First-principles data

According to DFT-r2SCAN, an O atom (bonded to 1 In and 2 Ga; 3.20 Å from the defect) at an O vacancy holding one H (charge -1; as H on metal; the missing O was bonded to 2 In and 1 Ga; nearest metals Ga at 2.1 Å, Ga at 2.3 Å, In at 2.6 Å, In at 2.8 Å and In at 3.5 Å) in amorphous InGaZnO4 (remark: not checked against measurements; a learned potential made the glass; it may ionize in a larger cell; metals trap two of the electrons, and in HSE06 such forms are almost never as stable as charge +1; without the cell's charged background, about 0.2 eV higher per unit of positive charge; with the core hole its sign may differ) has an initial-state O 1s binding-energy shift (relative to its element's mean in the defect-free film) of 0.11 eV and an initial-state O 1s binding-energy shift (relative to the same atom without the defect) of -0.14 eV. At the DFT-r2SCAN level, an O atom (bonded to 4 In; 3.08 Å from the defect) at interstitial H (charge +1; as a hydroxyl; nearest metals In at 2.6 Å, In at 2.6 Å, Ga at 2.8 Å, In at 2.8 Å and In at 3.2 Å) in amorphous oxide of In and Ga in the atomic ratio 3:1 (remark: not checked against measurements; a learned potential made the glass; includes a lasting rearrangement of the glass; without the cell's charged background, about 0.2 eV higher per unit of positive charge; with the core hole its sign may differ) shows an initial-state O 1s binding-energy shift (relative to its element's mean in the defect-free film) of -0.28 eV and an initial-state O 1s binding-energy shift (relative to the same atom without the defect) of 0.09 eV.